initially bare ZrN(100), after adsorbing 28.6 F per nm², reaction F(g) → F(surface), 0.84 nm² cell
functional: r2SCAN+rVV10
remark: not checked against measurements; a rebuilt layer, which a real surface needn't reach; its electronic state is in doubt; the slab may be too thin
mean ΔE_rxn from zero up to this coverage: -5.19 eV

wurtzite ZnO (space group P63mc), Sb on Zn's site, charge +2, 1 unpaired electron, no free-carrier scattering, 1e20 defects/cm³
functional: r2SCAN + T-matrix and Boltzmann transport
remark: this method missed its lab check on dopants that give free carriers; the defect's scattering is probably a little low; leaves out scattering by the defect's spin or reorientation
κL (⊥ c, 300 K): 18.3 W/m·K
c-axis lattice thermal conductivity κL at room temperature: 20.0 W/m·K

CO adsorbed on As-S dimer-terminated GaAs(100)-(2×2), coverage 0.78 per nm², intact
functional: ωB97M-V//r2SCAN+rVV10
remark: not checked against measurements; a bond of the surface opens
E_ads (negative for stable adsorption): 0.04 eV

surface reaction HCOOH_ads → CHOH_ads + O_ads on Mo(321) with 10.8 × 10¹⁴ cm⁻² of preadsorbed F, 1.11 nm² cell
functional: harmonic transition-state theory on r2SCAN+rVV10//rev-vdW-DF2
remark: the same calculation in rev-vdW-DF2 missed its lab check on clean surfaces' barriers; any barrier to entering the layer is left out
log10 of the probability of reaction per impinging gas molecule at 300 °C, provided the layer does not block it: -0.9